Computed values

InGaSeTe [P-6m2]
functional: rev-vdW-DF2
formation energy: -0.36 eV per atom